Task: estimate the MACE-MPA-0 (machine-learned potential) result for a substitutional Se impurity at the N site (SeN) in Ga₄P₃N (P-43m) (1 in 4).
Answer: substitution energy E_sub -1.82 eV

Task: estimate the DFT-LDA result for Cu substituting for Co in CoPtSi2 (Pmc21) (1 in 8) (remark: doubtful: it includes the strain energy of another functional's geometry).
Answer: substitution energy E_sub 1.47 eV

Task: estimate the r2SCAN meta-GGA result for Cd substituting for Al (site 2 of 5) in GaAl5N5P (P3m1) (1 in 15) (remark: doubtful: it includes the strain energy of another functional's geometry).
Answer: substitution energy E_sub 3.02 eV

Q: What does DFT-LDA give for O substituting for Cl in Ca3AsCl3 (Pm-3m) (1 in 12) (remark: doubtful)?
A: The substitution energy E_sub is 1.04 eV.

Task: estimate the GGA-PBEsol result for Sn substituting for Sb (next to 4 Ga) in Ga3Al3P4Sb2 (Pmm2) (1 in 4).
Answer: substitution energy E_sub 0.62 eV

Q: What does PBE+D3(BJ) give for a substitutional Ta impurity at the Hf site (TaHf) (site 2 of 2) in Hf₂ZrSe₃Te₃ (P3m1) (1 in 8)?
A: The substitution energy E_sub is 1.78 eV.

Task: estimate the GGA-PBEsol result for a substitutional Hf impurity at the Ti site (HfTi) (next to 4 Mo and 6 Si) in NbMoTi₂Si₄ (Pmm2) (1 in 8).
Answer: substitution energy E_sub 0.40 eV

Q: What does SevenNet-l3i5 (machine-learned potential) give for a substitutional Co impurity at the Pt site (CoPt) in yttrium platinum bismuthide (F-43m) (1 in 8)?
A: The substitution energy E_sub is 1.67 eV.

Task: estimate the GGA-PBE result for a substitutional Cl impurity at the S site (ClS) (site 2 of 2) in Cd₃SSeTe (P3m1) (1 in 6).
Answer: substitution energy E_sub 0.21 eV

Task: estimate the MACE-MPA-0+D3(BJ) (machine-learned potential) result for a substitutional As impurity at the Si site (AsSi) in cubic strontium disilicide (1 in 16).
Answer: substitution energy E_sub -0.21 eV

Q: What does MACE-MPA-0 (machine-learned potential) give for Ge substituting for Al (site 2 of 3) in GaAlN2 (P3m1) (1 in 12)?
A: The substitution energy E_sub is 2.93 eV.

Task: estimate the GGA-PBE result for a substitutional Rh impurity at the Pt site (RhPt) in platinum diarsenide (Pa-3) (1 in 8).
Answer: substitution energy E_sub 0.26 eV

Q: What does rev-vdW-DF2 give for a substitutional Al impurity at the Mo site (AlMo) (next to 6 Se) in MoSeTe (P-6m2) (1 in 8)?
A: The substitution energy E_sub is 2.20 eV.

Task: estimate the GGA-PBEsol result for Ga substituting for Al (site 1 of 4) in InAl2N3 (P3m1) (1 in 12).
Answer: substitution energy E_sub 1.72 eV

Task: estimate the SevenNet-0 (machine-learned potential) result for a substitutional In impurity at the Sn site (InSn) (site 1 of 3) in Sn₃Si₅ (R3m) (1 in 12).
Answer: substitution energy E_sub 0.30 eV

Task: estimate the GGA-PBEsol result for a substitutional Rb impurity at the Ba site (RbBa) in C15 Laves phase BaRh₂ (1 in 8).
Answer: substitution energy E_sub 2.54 eV

Task: estimate the LAK result for a substitutional N impurity at the S site (NS) in GeSnSTe (R3m) (1 in 7) (remark: doubtful: it includes the strain energy of another functional's geometry).
Answer: substitution energy E_sub 2.69 eV

Q: What does SevenNet-0 (machine-learned potential) give for a substitutional Pb impurity at the Al site (PbAl) in calcite-type aluminum orthoborate (1 in 8)?
A: The substitution energy E_sub is 6.46 eV.

Q: What does rev-vdW-DF2 give for Ge substituting for Sb in BiSbSeTe2 (R3m) (1 in 7) (remark: doubtful)?
A: The substitution energy E_sub is 0.45 eV.

Q: What does PET-OMAD-S (machine-learned potential) give for a substitutional Pb impurity at the Al site (PbAl) in Ga₃AlP₃As (Amm2) (1 in 4)?
A: The substitution energy E_sub is 2.00 eV.

Q: What does GGA-PBEsol give for a substitutional C impurity at the N site (CN) (site 4 of 8) in Si₃Ge₃N₈ (Cc) (1 in 16)?
A: The substitution energy E_sub is 3.19 eV.

Q: What does SevenNet-0 (machine-learned potential) give for a substitutional Sn impurity at the Ga site (SnGa) in Ru₃Ga (P6₃/mmc) (1 in 6)?
A: The substitution energy E_sub is 0.66 eV.

Q: What does GGA-PBE give for a substitutional Ca impurity at the Na site (CaNa) in NaCrSe₂ (R-3m) (1 in 7) (remark: doubtful: it includes the strain energy of another functional's geometry)?
A: The substitution energy E_sub is -0.98 eV.

Task: estimate the DFT-LDA result for a substitutional Br impurity at the Te site (BrTe) in alpha-molybdenum ditelluride (1 in 16) (remark: doubtful: it includes the strain energy of another functional's geometry).
Answer: substitution energy E_sub -0.01 eV

Task: estimate the LAK result for a substitutional Hg impurity at the Al site (HgAl) in B3 aluminum phosphide (1 in 16) (remark: doubtful: it includes the strain energy of another functional's geometry).
Answer: substitution energy E_sub 3.52 eV

Task: estimate the MACE-MPA-0 (machine-learned potential) result for a substitutional Sc impurity at the Ca site (ScCa) in alpha-calcium hydride (1 in 8).
Answer: substitution energy E_sub 0.59 eV

Task: estimate the r2SCAN meta-GGA result for Se substituting for Cl (site 2 of 2) in K4Na4AsPCl2 (Pm) (1 in 4).
Answer: substitution energy E_sub 0.58 eV

Task: estimate the r2SCAN+rVV10 result for a substitutional P impurity at the Te site (PTe) in Ti₂CTe₂ (I4/mmm) (1 in 10).
Answer: substitution energy E_sub 0.35 eV

Q: What does PBE+D3(BJ) give for a substitutional Cl impurity at the S site (ClS) (site 2 of 3) in Ga₈Se₅S₃ (P1) (1 in 6)?
A: The substitution energy E_sub is 0.92 eV.

Q: What does GGA-PBE give for a substitutional B impurity at the Si site (BSi) (site 2 of 5) in Ge₇Si₅ (P3m1) (1 in 15)?
A: The substitution energy E_sub is 0.85 eV.

Q: What does r2SCAN meta-GGA give for Pb substituting for Al in Li2AgAl (F-43m) (1 in 8) (remark: doubtful: it includes the strain energy of another functional's geometry)?
A: The substitution energy E_sub is -0.24 eV.

Task: estimate the SevenNet-0 (machine-learned potential) result for a substitutional S impurity at the N site (SN) (site 3 of 8) in GeSi₅N₈ (Pm) (1 in 16).
Answer: substitution energy E_sub 3.13 eV